ωB97M-V//ωB97X-D3(BJ) run on gaseous Ir(NMe2)2, name: bis(dimethylamido)iridium (remark: not checked against measurements; spin-contaminated) finished: vertical ionization potential = 7.37 eV
ωB97M-V/SMD//B3LYP-D4 run on first reaction intermediate formed when the OH⁻ ion cleaves the Si-O bond of SiF3-OSi(OH)2F (a model cluster for SiO2) in aqueous solution, 3 further explicit waters, etchant at 1 mol/L, associative path; at this point: adduct finished: WBI(Si–O_leaving) = 0.72, net atomic charge of the silicon centre from intrinsic atomic orbitals = 2.04 e, IAO-derived partial atomic charge on the O being displaced = -1.03 e
harmonic transition-state theory on rev-vdW-DF2 run on dissociation of adsorbed Ir(CH2CHCH2)2 into adsorbed Ir(CH2CHCH2)(CH2CCH2) and H on Ir(111) (remark: this method missed its lab check on barriers; the barrier may be far too high, as the path may not begin at the reactant's lowest pose) finished: log10(kf/s⁻¹) at 200 °C = 9.0, log10(kf/s⁻¹) at 300 °C = 9.8, log10(kf/s⁻¹) at 400 °C = 10.3, log10 kb (s⁻¹ per site, unit coverages) at 300 °C = 6.3
ωB97X-D3(BJ) run on gaseous LaCl2(OMe)⁻, doublet, anion of: dichloro(methoxo)lanthanum finished: Hirshfeld charge on La = 0.27 e, Hirshfeld partial charge on each chlorine atom = -0.43 e, methoxy group Hirshfeld charge q(OMe) = -0.40 e, unpaired spin population on lanthanum from Hirshfeld analysis = 0.95, Hirshfeld ρs per Cl atom = 0.01, Hirshfeld α − β electron population of the CH3O fragment = 0.02
HSE06-D3//r2SCAN+rVV10 run on Zr(NEtMe)4 adsorbed on a free monolayer of MoS2, coverage 0.72 per nm², intact (remark: not checked against measurements) finished: E_slab+ads − E_slab − E_ads,free = -1.32 eV
CCSD(T)//ωB97X-D3(BJ) run on gaseous NiF, name: nickel monofluoride (remark: not checked against measurements; a ground state's spin is unsure; an electronic state is unsure; not a one-electron transition, so may not be a spectrum's first strong band) finished: VDE (anion) = 1.50 eV
LAK on r2SCAN+rVV10 geometries run on 2H-MoSe2 (P63/mmc) with Nb on 2% of the Mo sites (3.2×10²⁰ cm⁻³), bulk layered crystal, periodic array of neutral dopants, at the undoped r2SCAN+rVV10 lattice, no spin-orbit coupling (remark: the same calculation in HSE06 missed its lab check) finished: hole optical effective mass along c from the rigid bands of the pristine host at equal carrier density = 1.14 m_e, rigid-band in-plane (⊥ c) optical effective mass of the undoped host at the same hole density = 0.869 m_e
HSE06-D3(BJ)//r2SCAN+rVV10 run on uncovered GaAs (110) crystal face, etch step HCl(g) → Cl (on 1 Ga) + H (on 1 As) (HCl splitting its H-Cl bond, starting over Ga and As), cell area 1.35 nm² (remark: its k-points omit Γ, so the gap may be too wide) finished: calculated thin-slab bandgap (before the etch step, surface states included) = 2.02 eV, HOMO level of the slab before the etch step (E_vac = 0) = -5.70 eV, LUMO level of the slab before the etch step (E_vac = 0) = -3.68 eV, calculated thin-slab energy gap at the reaction saddle point, taking surface states into account = 2.04 eV, calculated thin-slab band gap including surface states with the products adsorbed = 2.05 eV
LAK + Boltzmann transport with a constant mean free path run on orthorhombic YIrSn [Pnma, No. 62], r2SCAN-relaxed structure, b < a < c (remark: the same calculation in r2SCAN missed its lab check; a component's sign depends on the scattering that is assumed; so anisotropic that a polycrystal's value can lie far from the mean) finished: weak-field ordinary Hall coefficient at 295 K with the magnetic field along the a axis = 3.11 ×10⁻¹⁰ m³/C, 295 K ordinary Hall coeff. (low field, B along b, − for electrons, + for holes) = -0.793 ×10⁻¹⁰ m³/C, ordinary Hall coefficient R0 in the low-field limit (T = 295 K, H ∥ c, negative for electrons) = 0.590 ×10⁻¹⁰ m³/C, directionally averaged low-field Hall coefficient R0 at T = 295 K = 0.970 ×10⁻¹⁰ m³/C
r2SCAN on HSE06 geometries run on 4H-silicon carbide, Si antisite on the C site adjacent to the C vacancy, 4H polytype, charge -1, spin 1/2, on the quasi-cubic site of C and the quasi-cubic site of C, about C1 symmetry, nucleus: Si with 3 C at 1.90 to 1.96 Å, 2.89 Å from the atom with the most spin (remark: the isotropic part lacks core polarization) finished: isotropic part of the ²⁹Si hyperfine tensor = -304 MHz, ²⁹Si anisotropic hyperfine parameter b (with A∥ = a + 2b) = -21.7 MHz
harmonic transition-state theory on optB88-vdW//rev-vdW-DF2 run on Al(N(CH3)2)2(acac)* → Al(N(CH3)2)(acac)* + N(CH3)2* on the Al/Sc-terminated Al3Sc(111) surface, acac: acetylacetonate (remark: the same calculation in rev-vdW-DF2 missed its lab check on barriers) finished: log10(kf/s⁻¹) at 200 °C = 3.2, log10(kf/s⁻¹) at 300 °C = 5.0, log10(kf/s⁻¹) at 400 °C = 6.3, log10 kb (s⁻¹ per site, unit coverages) at 300 °C = 4.4, common logarithm of the reaction probability per molecule striking the surface from the gas at 300 °C = 0.0
r2SCAN+rVV10 run on Pca2₁ ZrO2 with 6.25% Sn on the cation sites, σ = 0, single SQS configuration, Zr30Sn2O64 (remark: not checked against measurements) finished: Hill-averaged bulk modulus = 193 GPa, Hill-averaged shear modulus = 106 GPa
PBEsol ΔSCF on r2SCAN+rVV10 geometries run on AlN(10-10) (clean surface), F atom (in F3Si; bonded to Si, and to Al of the surface) of reacted SiF4 (split into F3Si (on Al and N) and F (on Al)), coverage = 1.08/nm2 (remark: not checked against measurements; other products may be lower) finished: F 1s CLS vs. Si-bonded F in gas-phase SiF4 = -1.68 eV
ωB97M-V/SMD//B3LYP-D4 with no outer waters run on [Ni(C6H5O7)(OH)(H2O)2]²⁻(aq), octahedral, triplet, ligand bound by 1 alcohol OH and 2 carboxyl O, protonated at coordinated alcohol O; ligand, in any protonation state: citrate finished: min. WBI, Ni–O(ligand carboxyl) = 0.17, largest Wiberg bond index between Ni and a carboxyl O of the ligand = 0.18, Wiberg bond order from Ni to the ligand's alcohol OH = 0.15, nickel–hydroxo Wiberg bond order (WBO) = 0.27, smallest Wiberg bond order among the Ni–OH2 bonds = 0.13, largest Ni–O(water) Wiberg bond index = 0.14
PBEsol ΔSCF on r2SCAN+rVV10 geometries run on clean (10-10) surface of wurtzite ZnO, C atom (in C3H9Si; bonded to 3 H and Si; one of 3 alike) of the adsorbed product of the step SiMe3(NMe2) → SiMe3* + NMe2*, coverage = 0.75/nm2 (remark: its lab check passed, but had no case like this; the product may have lower forms) finished: BE(C 1s) relative to E_vac of the surface prior to adsorption (single-line experimental calibration) = 289.43 eV
r2SCAN run on tetragonal tantalum trialuminide (Al3Ta) [I4/mmm, No. 139], complex of one Al atom on an Ta site and one Ta vacancy, D0₂₂ phase (remark: this method missed its lab check on diffusion in compounds) finished: migration barrier in the basal plane = 4.87 eV, activation energy for diffusion in the basal plane (formation + migration), stoichiometric crystal at 300 °C = 8.63 eV, diffusion barrier within the basal plane with the lowest metastable state along the pathway as the energy zero = 4.66 eV, activation energy for migration along [001] = 5.80 eV, activation enthalpy for diffusion parallel to c, ΔHf + ΔHm, at stoichiometry and 300 °C = 9.56 eV, migration barrier along the c axis relative to the lowest metastable state on the path = 5.45 eV
HSE06-D3(BJ)//r2SCAN+rVV10 with a ωB97M-V cluster correction run on otherwise H-covered Si(001)-2×1, reaction SiH4(g) → SiH3* + H* (dissociative adsorption) at the two atoms of one dimer (bare Si and bare Si), 2.36 nm² cell (remark: not checked against measurements) finished: adsorption energy prior to reaction, negative for binding = -0.36 eV, overall reaction energy, from the separated reactants to the product = -2.38 eV
rev-vdW-DF2//r2SCAN+rVV10 run on clean α-MoO3(010) surface, ligand transfer O* + BF3 → O-BF2* + F*, which hands F to a top Mo atom (originally bonded to 6 O), 1.29 nm² supercell (remark: not checked against measurements; the slab may be too thin) finished: pre-reaction adsorption energy, negative for a bound state = -0.17 eV
LAK run on B19 AuCd [Pmma] (remark: not checked against measurements) finished: SF, summed over both spins = 32.9 Å⁻², ⟨vF⟩ = 15.3 ×10⁵ m/s, electronic density of states at the Fermi energy, N(EF) = 0.256 states/(eV atom)
r2SCAN run on amorphous InGaZnO4, O atom (bonded to 1 Ga and 3 Zn; 2.84 Å from the defect) at interstitial H (charge -1; as H on metal; nearest metals Ga at 1.6 Å, Zn at 1.8 Å, Zn at 2.9 Å, Zn at 3.2 Å and Zn at 3.3 Å) (remark: such values missed their lab check; a learned potential made the glass; the structure isn't a minimum in HSE06; usually not the lowest form at this charge) finished: ¹⁷O QCC (C_Q) = -3.30 MHz, η (EFG) = 0.46
r2SCAN+rVV10//rev-vdW-DF2 run on elementary step WOF4* + SiCl3* → WOF3* + SiCl3F* on Si-terminated tetragonal WSi2(112) (remark: the same calculation in rev-vdW-DF2 missed its lab check; further bonds break past the saddle) finished: activation barrier with respect to the separately adsorbed reactants = 0.79 eV
PBE0-D3(BJ) run on gas-phase reaction TiMe4 + HF → TiMe3F + CH4 (remark: not checked against measurements; the reactants first form a complex; the barrier from the reactants' complex may be much higher) finished: enthalpy of activation, ΔH‡, at T = 298 K for a single step, with separated reactants as the zero of enthalpy = -10.8 kJ mol⁻¹, ΔS^‡ of the elementary step at 298 K and 1 bar, vs. separated reactants = -138 J/(mol K)
r2SCAN+rVV10//rev-vdW-DF2 run on CHCHCCH/MoSi2(10-11) (hexagonal phase, Si termination) (remark: the same calculation in rev-vdW-DF2 missed its lab check) finished: E_form using CH4 gas and H2 gas as references = 4.24 eV
r2SCAN+rVV10 run on SiO2(101) (α-cristobalite, single SiOH: 4.9 nm⁻²), surface O atom (bonded to H and Si, and to Mg of the adsorbate; 0.1 Å above the adsorbate-free surface's top heavy atom) beside intact adsorbed Mg(EtCp)2, coverage = 0.61/nm2 finished: length of the O–H bond = 0.97 Å, length of the O–Si bond = 1.65 Å, O–Mg(ads) bond length = 2.22 Å
rev-vdW-DF2 run on the reaction HCOOH* → CHOH* + O* on Ru(0001) (remark: not checked against measurements) finished: surface reaction energy ΔE, each adsorbate in its own cell = -0.61 eV
ωB97M-V without VV10//ωB97X-D3(BJ) run on gaseous MgCl(NCO), name: chloro(isocyanato)magnesium (remark: not checked against measurements) finished: mean static electronic polarizability ⟨α⟩ = 8.11 Å³
r2SCAN run on amorphous In-Ga-Zn oxide (In:Ga:Zn = 2:1:1), In atom (bonded to 6 O; to 5 O without the defect; 3.33 Å from the defect) at an O vacancy holding one H (charge -1; as H on metal; the missing O was bonded to 1 Ga and 2 Zn; nearest metals Zn at 1.6 Å, Ga at 1.6 Å, Zn at 2.2 Å, Zn at 2.6 Å and In at 3.3 Å) (remark: such values missed their lab check, which had only other elements; a learned potential made the glass; the structure isn't a minimum in HSE06; it may ionize in a larger cell; metals trap two of the electrons, and in HSE06 such forms are almost never as stable as charge +1; the sign means little, as η is near 1) finished: ¹¹⁵In nuclear quadrupole coupling constant (C_Q) = -171 MHz, η (EFG) = 0.94
RPBE//r2SCAN+rVV10 run on palladium (111) surface, bare before adsorption, with 11.4 × 10¹⁴ H atoms/cm² adsorbed, 0.79 nm² supercell (remark: r2SCAN+rVV10 missed its lab check on level shifts; r2SCAN+rVV10's magnetism here may be an artefact) finished: work function = 5.19 eV, work function change relative to the unmodified surface = 0.16 eV
ωB97M-V//ωB97X-D3(BJ) run on gas-phase fragmentation of the Mn(OAc)2⁻ anion to Mn(OAc)⁻ and neutral OAc (remark: not checked against measurements; a ground state's spin is unsure) finished: fragmentation energy at 0 K = 4.29 eV
r2SCAN+rVV10 run on Cl2 adsorbed on bare W(110), coverage 0.88 per nm², reacted: split into 2 × Cl (on W), 1 Cl-Cl bond opened finished: nonlocal vdW term of the adsorption energy = -0.37 eV
r2SCAN-D4/SMD//B3LYP-D4 run on hydrolysis of the Si-Si bond in Si(OH)3-SiH2OH (a cluster model of silicon) in aqueous solution, +3 explicit H2O, pure H2O, associative (remark: this method missed its lab check) finished: effective activation Gibbs energy at 25 °C (maximum rise above the lowest preceding minimum, reactants included) = 103.4 kJ mol⁻¹, log10 of the per-bond transition state theory rate in s⁻¹ at 25 °C in pure H2O = -5.3
RPBE + defect scattering theory run on tetragonal zirconium trialuminide (Al3Zr) [I4/mmm, No. 139], nickel displaced off-center from the zirconium lattice site, Al3Zr-type structure (remark: not checked against measurements) finished: average residual resistivity per at.% over crystal directions, dilute limit = 48.6 μΩ cm per at.%